DFT results

r²SCAN with HSE06 band edges run on B-Ta2O5, Br on the O site, on the 4e site with 2 Ta neighbours at a mean 1.91 Å, in the growth that favours it most, with chemical potentials relative to the elements of -1.44 eV for Br and -4.29 eV for O (remark: not checked against measurements) finished: formation energy in the +3 charge state with the Fermi level at the valence band maximum = -3.68 eV, formation energy in the +2 charge state with the Fermi level at the valence band maximum = -2.69 eV, formation energy in the +1 charge state with the Fermi level at the valence band maximum = -1.84 eV, E_form (EF at midgap) = 0.53 eV
r²SCAN with HSE06 band edges run on monoclinic HfO2, Ru in an interstitial position, in the growth that favours it most, with chemical potentials relative to the elements of 0 eV for Ru (remark: a lower state may be missing; not checked against measurements) finished: formation energy in the +2 charge state with the Fermi level at the valence band maximum = -1.18 eV, formation energy in the +1 charge state with the Fermi level at the valence band maximum = 1.47 eV, formation energy in the 0 charge state with the Fermi level at the valence band maximum = 5.19 eV, formation energy in the -1 charge state with the Fermi level at the valence band maximum = 10.05 eV, formation energy in the -2 charge state with the Fermi level at the valence band maximum = 14.60 eV, E_form (EF at midgap) = 4.31 eV
r²SCAN with HSE06 band edges run on ordered Hf0.5Zr0.5O2 (P-1), Cu on the Zr site, an ordered alloy, in the growth that favours it most, with chemical potentials relative to the elements of -0.47 eV for Cu and -9.04 eV for Zr (remark: not checked against measurements) finished: formation energy in the -3 charge state with the Fermi level at the valence band maximum = 10.51 eV, E_form (EF at midgap) = 1.08 eV
r²SCAN with HSE06 band edges run on CuAu-ordered Ga0.5Al0.5As, Ar in an interstitial position, an ordered alloy, in the growth that favours it most, with chemical potentials relative to the elements of 0 eV for Ar (remark: a lower state may be missing; not checked against measurements) finished: formation energy in the 0 charge state with the Fermi level at the valence band maximum = 4.69 eV, E_form (EF at midgap) = 4.69 eV
r²SCAN with HSE06 band edges run on wurtzite ZnO (P63mc), B on the O site, in the growth that favours it most, with chemical potentials relative to the elements of -1.73 eV for B and -3.28 eV for O (remark: not checked against measurements) finished: formation energy in the +3 charge state with the Fermi level at the valence band maximum = -2.44 eV
r²SCAN with HSE06 band edges run on Pb2ZrTiO6 (R3m), Ru in an interstitial position, in the growth that favours it most, with chemical potentials relative to the elements of 0 eV for Ru (remark: a lower state may be missing; not checked against measurements) finished: formation energy in the +4 charge state with the Fermi level at the valence band maximum = -4.26 eV, formation energy in the +3 charge state with the Fermi level at the valence band maximum = -2.92 eV, formation energy in the +2 charge state with the Fermi level at the valence band maximum = -1.60 eV, formation energy in the +1 charge state with the Fermi level at the valence band maximum = 0.56 eV, formation energy in the 0 charge state with the Fermi level at the valence band maximum = 3.16 eV, E_form (EF at midgap) = 2.28 eV
r²SCAN with HSE06 band edges run on 4H-SiC, Mn on the C site, on the 2a site with 4 Si neighbours at a mean 1.89 Å, in the growth that favours it most, with chemical potentials relative to the elements of -0.66 eV for Mn and -0.46 eV for C (remark: not checked against measurements) finished: formation energy in the +2 charge state with the Fermi level at the valence band maximum = 2.86 eV, formation energy in the +1 charge state with the Fermi level at the valence band maximum = 4.21 eV, formation energy in the 0 charge state with the Fermi level at the valence band maximum = 6.27 eV, formation energy in the -1 charge state with the Fermi level at the valence band maximum = 8.95 eV, E_form (EF at midgap) = 5.78 eV
r²SCAN with HSE06 band edges run on ZrSiO4 (I41/amd), Ge on the Si site, in the growth that favours it most, with chemical potentials relative to the elements of -3.25 eV for Ge and -6.98 eV for Si (remark: not checked against measurements) finished: formation energy in the 0 charge state with the Fermi level at the valence band maximum = 0.27 eV, E_form (EF at midgap) = 0.27 eV
r²SCAN with HSE06 band edges run on cubic Y2O3 (Ia-3), interstitial Pd, in the growth that favours it most, with chemical potentials relative to the elements of 0 eV for Pd (remark: a lower state may be missing; not checked against measurements) finished: formation energy in the -4 charge state with the Fermi level at the valence band maximum = 24.91 eV, E_form (EF at midgap) = 3.66 eV
r²SCAN with HSE06 band edges run on rock-salt MgO, Ba on the Mg site, in the growth that favours it most, with chemical potentials relative to the elements of -4.4 eV for Ba and -4.85 eV for Mg (remark: not converged with the cell's size; not checked against measurements) finished: formation energy in the 0 charge state with the Fermi level at the valence band maximum = 5.52 eV, E_form (EF at midgap) = 5.52 eV
r²SCAN with HSE06 band edges run on C (Fd-3m), substitutional Mg impurity, in the growth that favours it most, with chemical potentials relative to the elements of -0.03 eV for Mg and 0.12 eV for C (remark: not converged with the cell's size; not checked against measurements) finished: formation energy in the +2 charge state with the Fermi level at the valence band maximum = 10.01 eV, formation energy in the +1 charge state with the Fermi level at the valence band maximum = 9.94 eV, formation energy in the 0 charge state with the Fermi level at the valence band maximum = 11.42 eV, formation energy in the -1 charge state with the Fermi level at the valence band maximum = 13.67 eV, E_form (EF at midgap) = 11.02 eV
r²SCAN with HSE06 band edges run on α-quartz SiO2 (P3221), F in an interstitial position, in the growth that favours it most, with chemical potentials relative to the elements of -2.55 eV for F (remark: a lower state may be missing; the guest may have taken a host atom's site; not checked against measurements) finished: formation energy in the +1 charge state with the Fermi level at the valence band maximum = 1.97 eV
r²SCAN with HSE06 band edges + a polaron self-interaction correction run on w-AlN, Ba on the Al site, in the growth that favours it most, with chemical potentials relative to the elements of -0.48 eV for Ba and -2.23 eV for Al (remark: not converged with the cell's size; not checked against measurements) finished: formation energy in the 0 charge state with the Fermi level at the valence band maximum = 5.81 eV
r²SCAN with HSE06 band edges run on rutile (TiO2), P on the O site, in the growth that favours it most, with chemical potentials relative to the elements of -0.02 eV for P and -3.67 eV for O (remark: an unsure finite-size correction; not checked against measurements) finished: formation energy in the +7 charge state with the Fermi level at the valence band maximum = -17.95 eV, E_form (EF at midgap) = -6.13 eV
r²SCAN with HSE06 band edges run on alpha-quartz GeO2 (P3121), B on the O site, in the growth that favours it most, with chemical potentials relative to the elements of -2.39 eV for B and -2.64 eV for O (remark: not checked against measurements) finished: formation energy in the +2 charge state with the Fermi level at the valence band maximum = -1.90 eV, formation energy in the +1 charge state with the Fermi level at the valence band maximum = 0.07 eV, formation energy in the -1 charge state with the Fermi level at the valence band maximum = 8.90 eV, E_form (EF at midgap) = 2.81 eV
r²SCAN with HSE06 band edges + a hydrogenic model with r²SCAN's band mass run on GeSi3 (P-4m2), B on Si's site, an ordered alloy, on the 1c site with 4 Si neighbours at a mean 2.36 Å, in the growth that favours it most, with chemical potentials relative to the elements of -0.06 eV for B and 0 eV for Si (remark: not checked against measurements) finished: formation energy in the 0 charge state with the Fermi level at the valence band maximum = 1.17 eV
r²SCAN with HSE06 band edges + a polaron self-interaction correction run on ordered In0.125Al0.875N (Cm), Be on the In site, an ordered alloy, with chemical potentials relative to the elements of -1.89 eV for Be and 0 eV for In (remark: not checked against measurements) finished: formation energy in the 0 charge state with the Fermi level at the valence band maximum = 1.27 eV
r²SCAN with HSE06 band edges run on YAG (Y3Al5O12) (Ia-3d), C in an interstitial position, in the growth that favours it most, with chemical potentials relative to the elements of 0 eV for C (remark: a lower state may be missing; not checked against measurements) finished: formation energy in the +2 charge state with the Fermi level at the valence band maximum = -0.11 eV, formation energy in the +1 charge state with the Fermi level at the valence band maximum = 3.28 eV, formation energy in the 0 charge state with the Fermi level at the valence band maximum = 7.22 eV, formation energy in the -1 charge state with the Fermi level at the valence band maximum = 11.40 eV, formation energy in the -2 charge state with the Fermi level at the valence band maximum = 16.24 eV, E_form (EF at midgap) = 6.14 eV
r²SCAN with HSE06 band edges run on rhombohedral AlF3, In on the Al site, in the growth that favours it most, with chemical potentials relative to the elements of -0.05 eV for In and -4.31 eV for Al (remark: not converged with the cell's size; not checked against measurements) finished: formation energy in the 0 charge state with the Fermi level at the valence band maximum = 0.61 eV, formation energy in the -1 charge state with the Fermi level at the valence band maximum = 9.75 eV, formation energy in the -2 charge state with the Fermi level at the valence band maximum = 19.05 eV, E_form (EF at midgap) = 0.61 eV
r²SCAN with HSE06 band edges run on rhombohedral BaTiO3 (R3m), La on the Ti site, in the growth that favours it most, with chemical potentials relative to the elements of -7.53 eV for La and -8.9 eV for Ti (remark: not checked against measurements) finished: formation energy in the +1 charge state with the Fermi level at the valence band maximum = 3.49 eV, formation energy in the -1 charge state with the Fermi level at the valence band maximum = 3.26 eV, E_form (EF at midgap) = 1.28 eV
r²SCAN with HSE06 band edges run on Si-I, vanadium in an interstitial position, in the growth that favours it most, with chemical potentials relative to the elements of -1.39 eV for V (remark: a lower state may be missing) finished: formation energy in the +2 charge state with the Fermi level at the valence band maximum = 1.95 eV, formation energy in the +1 charge state with the Fermi level at the valence band maximum = 2.37 eV, formation energy in the 0 charge state with the Fermi level at the valence band maximum = 3.23 eV, formation energy in the -1 charge state with the Fermi level at the valence band maximum = 4.36 eV, E_form (EF at midgap) = 2.94 eV
r²SCAN with HSE06 band edges run on monoclinic ZrO2 (P21/c), Fe on Zr's site, in the growth that favours it most, with chemical potentials relative to the elements of -2.59 eV for Fe and -9.04 eV for Zr (remark: not checked against measurements) finished: formation energy in the +2 charge state with the Fermi level at the valence band maximum = 0.32 eV, formation energy in the +1 charge state with the Fermi level at the valence band maximum = 0.93 eV, formation energy in the 0 charge state with the Fermi level at the valence band maximum = 2.08 eV, formation energy in the -1 charge state with the Fermi level at the valence band maximum = 3.37 eV, formation energy in the -2 charge state with the Fermi level at the valence band maximum = 7.09 eV, E_form (EF at midgap) = 0.77 eV
r²SCAN+rVV10 with HSE06 band edges run on ordered In0.75Al0.25As (P-43m), Mo in an interstitial position, an ordered alloy, in the growth that favours it most, with chemical potentials relative to the elements of -0.12 eV for Mo (remark: a lower state may be missing; not checked against measurements) finished: formation energy in the +2 charge state with the Fermi level at the valence band maximum = 2.45 eV, formation energy in the +1 charge state with the Fermi level at the valence band maximum = 2.98 eV, E_form (EF at midgap) = 3.49 eV
r²SCAN with HSE06 band edges run on β-Si3N4, Cd on the Si site, in the growth that favours it most, with chemical potentials relative to the elements of 0 eV for Cd and -1.6 eV for Si (remark: not converged with the cell's size; an unsure finite-size correction; not checked against measurements) finished: formation energy in the -4 charge state with the Fermi level at the valence band maximum = 21.98 eV
r²SCAN with HSE06 band edges run on β-MoSi2 (P6222), interstitial P, in the growth that favours it most, with chemical potentials relative to the elements of -0.27 eV for P (remark: an unsure finite-size correction; a lower state may be missing; not checked against measurements) finished: formation energy in the -1 charge state with the Fermi level at the valence band maximum = 7.68 eV, formation energy in the -2 charge state with the Fermi level at the valence band maximum = 8.43 eV, E_form (EF at midgap) = 7.42 eV
r²SCAN with HSE06 band edges run on β-Ga2O3 (C2/m), Na on the Ga site, on the 4i site with 6 O neighbours at a mean 1.99 Å, in the growth that favours it most, with chemical potentials relative to the elements of -2.47 eV for Na and -3.57 eV for Ga (remark: not checked against measurements) finished: formation energy in the 0 charge state with the Fermi level at the valence band maximum = 5.44 eV, formation energy in the -2 charge state with the Fermi level at the valence band maximum = 7.36 eV, E_form (EF at midgap) = 3.16 eV
r²SCAN with HSE06 band edges run on wurtzite BeO, C on the Be site, in the growth that favours it most, with chemical potentials relative to the elements of 0 eV for C and -3.79 eV for Be (remark: not checked against measurements) finished: formation energy in the +2 charge state with the Fermi level at the valence band maximum = -3.44 eV, formation energy in the +1 charge state with the Fermi level at the valence band maximum = 1.58 eV, formation energy in the 0 charge state with the Fermi level at the valence band maximum = 6.58 eV, formation energy in the -1 charge state with the Fermi level at the valence band maximum = 12.58 eV, formation energy in the -2 charge state with the Fermi level at the valence band maximum = 18.54 eV, E_form (EF at midgap) = 6.12 eV
r²SCAN with HSE06 band edges run on zinc-blende CdS (F-43m), Ti in an interstitial position, in the growth that favours it most, with chemical potentials relative to the elements of -1.74 eV for Ti (remark: a lower state may be missing; not checked against measurements) finished: formation energy in the +2 charge state with the Fermi level at the valence band maximum = -0.69 eV
r²SCAN+rVV10 with HSE06 band edges + a polaron self-interaction correction run on hexagonal BN, Pb on the B site, in the growth that favours it most, with chemical potentials relative to the elements of 0 eV for Pb and -1.77 eV for B (remark: not converged with the cell's size; not checked against measurements) finished: formation energy in the 0 charge state with the Fermi level at the valence band maximum = 6.99 eV
r²SCAN+rVV10 with HSE06 band edges run on wurtzite CdSe, H in an interstitial position, in the growth that favours it most, with chemical potentials relative to the elements of -0.71 eV for H (remark: not checked against measurements) finished: formation energy in the +1 charge state with the Fermi level at the valence band maximum = 0.59 eV, formation energy in the -1 charge state with the Fermi level at the valence band maximum = 3.74 eV, E_form (EF at midgap) = 1.39 eV
r²SCAN+rVV10 with HSE06 band edges run on tungstenite (WS2) (P63/mmc), Mn in an interstitial position, in the growth that favours it most, with chemical potentials relative to the elements of -0.96 eV for Mn (remark: a lower state may be missing; not checked against measurements) finished: formation energy in the +2 charge state with the Fermi level at the valence band maximum = 0.86 eV, formation energy in the +1 charge state with the Fermi level at the valence band maximum = 1.85 eV, formation energy in the 0 charge state with the Fermi level at the valence band maximum = 3.02 eV, formation energy in the -2 charge state with the Fermi level at the valence band maximum = 6.29 eV, formation energy in the -3 charge state with the Fermi level at the valence band maximum = 8.21 eV, E_form (EF at midgap) = 2.44 eV
r²SCAN with HSE06 band edges run on Si2ON2 (Cmc21), Ti on the Si site, in the growth that favours it most, with chemical potentials relative to the elements of -2.87 eV for Ti and -1.69 eV for Si (remark: an unsure finite-size correction; not checked against measurements) finished: formation energy in the -3 charge state with the Fermi level at the valence band maximum = 18.43 eV, formation energy in the -4 charge state with the Fermi level at the valence band maximum = 25.97 eV